Calculations on a N3≡Ga• dangling bond near the Al2O3/Al0.25Ga0.75N(0001) interface (0.9 Å into the Al0.25Ga0.75N from interface 1, the Ga face, (0001), of Al0.25Ga0.75N against Al2O3, total charge 0, reaction: Ga• + H2 → Ga-H + H) with DFT-HSE06 (remark: one path at one site in one model; not checked against measurements) yield a forward reaction barrier of 0.67 eV.
Calculations on the bond scission of adsorbed C2H5 that gives CH3CH* and H* on ruthenium (10-11) with rev-vdW-DF2 yield a d(C–H) at the transition state for the bond being cleaved of 1.56 Å, a magnitude of the imaginary frequency at the transition state in the rigid-slab approximation of 797 1/cm, a net Bader charge of the adsorbate at the transition state of -0.33 e and a ZPE(TS) − ZPE(reactant state) of -0.13 eV.
Calculations on an isolated 1.12 nm thick (111) slab of ruthenium aluminide (RuAl) in Pm-3m (conduction along [10-1] at 300 K, decomposed by atomic-sphere projection, 13 layers of atoms, each face ending in aluminum) with DFT-r2SCAN yield a ballistic conductance projected onto layer 1 from the top (Al), normalised to the total of 1.8 %, a ballistic conductance projected onto layer 2 from the top (Ru), normalised to the total of 17.7 %, a ballistic conductance projected onto layer 3 from the top (Al), normalised to the total of 0.5 %, a ballistic conductance projected onto layer 4 from the top (Ru), normalised to the total of 14.7 %, a ballistic conductance projected onto layer 5 from the top (Al), normalised to the total of 0.3 % and a ballistic conductance projected onto layer 6 from the top (Ru), normalised to the total of 14.8 %.
Calculations on the interstitial O2 molecule in Ga2O3 (amorphous) (void-adjacent site where it sits as triplet O2 in charge state 0, neither O bonded to a metal, EF at the CBM, relative to O2 gas) with HISS (remark: a learned potential made the glass; not checked against measurements, and a related check on crystals missed; without dispersion; one site in one model) yield a defect formation energy, q = 0 of 0.54 eV, a defect formation energy, q = -1 of -1.02 eV and a defect formation energy, q = -2 of -2.25 eV.